Simulation summary

We ran HSEsol on a (10-10) film of Cs2LaAgI6 (about 7 Å thick) and found that its electron affinity (EA) is 2.18 eV.
We ran r2SCAN on Rh-site Pd (PdRh) in CoRh2ScC (space group P4/mmm) (substitution level 1/12) and found that its unit cell dimension a is 4.107 angstrom, its c is 3.747 angstrom, its average bond length at the dopant site (2 nearest neighbors) is 2.078 angstrom and its ΔV/V (per-atom volumes) is 0.468 %.
When an IrRb4O4(100) slab (space group I4/m) (film 8.2 angstroms in thickness) is calculated with PBEsol (remark: not the ground state), the maximum site-projected spin moment is 1.210 μ_B.
We ran r2SCAN50 on W-site K (KW) (5-fold site) in alpha-W2La2O9 (substitution level 1/4) and found that its calculated energy of the lowest unoccupied state relative to the highest occupied state is 5.202 eV, its net spin magnetic moment per cell is 5 μ_B and its maximum site-projected spin moment is 1.217 μ_B.
When a CoUP2(100) slab (space group P4/nmm) (film 3.6 angstroms in thickness) is calculated with PBEsol+SOC, the surface energy is 1.71 J m⁻².
When a neutral In vacancy in Sc3In (space group Pm-3m) (32-atom cell) is calculated with LDA, the DOS within ~0.4 eV of E_F is 1.570 states/eV per atom.
We ran r2SCAN+D4 on InAl3GaSb5 (space group Cm) and found that its E_onset (α = 10 μm⁻¹) is 2.022 eV, its R at 589 nm is 42.23 %, its index of refraction n for 589 nm light is 4.602, its index of refraction n for 193 nm light is 0.825 and its k (193 nm) is 2.270.
We ran HSE06+D3 on a sheet of Sn5S2Se8 (space group C2/m) (2 layers) and found that its VBM depth below vacuum is 6.62 eV.
We ran HSE06 on an In3Pt2Sr(110) slab (space group Cmcm) (film 6.7 angstroms in thickness) and found that its vacuum work function is 2.33 eV.
We ran r2SCAN on Ti-site Zr (ZrTi) in Co2TiO4 (dicobalt titanate) (space group Imma) (substitution level 1/4) (remark: not the ground state) and found that its unit cell dimension a is 5.908 angstrom, its b-axis length is 6.048 angstrom, its c is 8.540 angstrom, its average bond length at the dopant site (6 nearest neighbors) is 2.092 angstrom and its ΔV/V (per-atom volumes) is 2.397 %.
When a neutral In vacancy (next to 4 In and 8 Sc) in Sc2HfIn3 (space group P4/mmm) (24-atom cell) is calculated with r2SCAN, the DOS within ~0.4 eV of E_F is 0.795 states/eV per atom.
We ran r2SCAN on O-site As (AsO) (5-fold site) in orthorhombic perovskite calcium titanium trioxide (substitution level 1/24) and found that its unit cell dimension a is 5.648 angstrom, its b-axis length is 7.590 angstrom, its c is 5.517 angstrom, its average bond length at the dopant site (2 nearest neighbors) is 2.366 angstrom and its ΔV/V (per-atom volumes) is 6.060 %.
When Mg2OsRuO8 (space group P2) is calculated with MACE-MPA-0 (machine-learned potential), the polycrystalline transverse sound velocity is 2.991 km s⁻¹ and the Debye temperature (elastic) is 444.8 K.
When the (100) surface of TiPt4 (space group Imma) (7.9 Å film) is calculated with r2SCAN, the surface energy is 2.24 J m⁻².
When an ordered Mg0.5Zn0.5La(110) slab (space group Fm-3m) (film 13.4 angstroms in thickness) is calculated with PET-MAD-S 1.6 (machine-learned potential), the surface energy is 0.77 J m⁻².
We ran HSE06 on Pd4PtSe8 (space group R-3m) and found that its DOS within ~0.4 eV of E_F is 0.225 states/eV per atom.
When IrFe5 (space group Cmmm) is calculated with v2-sregTM, the magnetic moment per atom is 2.32 Bohr magnetons per atom.
When S-site P (PS) (3-fold site) in Mo6KS8 (space group R-3) (substitution level 1/16) is calculated with r2SCAN, the DOS within ~0.4 eV of E_F is 0.524 states/eV per atom.
When Ge-site Ga (GaGe) in GeSi5 (space group Pmn21) (substitution level 1/4) is calculated with r2SCAN, the substitution energy is 0.63 eV.
When Zr5Ge3N (space group P63/mcm) is calculated with PET-MAD-S 1.6 (machine-learned potential), the bulk modulus K is 119 GPa.
When the (101) facet of KMnCl3 (potassium manganese trichloride) (space group P4/mbm) (film 8.1 angstroms in thickness) is calculated with PBEsol+DMFT (remark: not the ground state), the largest lasting magnetic moment of any d shell in the paramagnetic regime is 4.859 μ_B and the largest equal-time local magnetic moment of any d shell is 4.873 μ_B.
When a neutral Ti-on-Nb antisite defect (TiNb) in Al2Nb2Ti3C3 (space group R-3m) (40-site supercell, all Δμ = 0 relative to the elemental phases) is calculated with r2SCAN, the formation energy is -0.36 eV.
When BiTa3Cs4O12 (space group Im-3m) is calculated with r2SCAN, the crystal density is 8.490 g/cm3, the average distance from each atom to its closest neighbor is 2.218 angstrom, the unit cell dimension a is 8.326 angstrom and the average distance from Cs to its 12 nearest neighbors is 2.944 angstrom.
When a NiSeS(001) slab (space group P213) (film 8.5 angstroms in thickness) is calculated with HISS, the VBM depth below vacuum is 5.72 eV.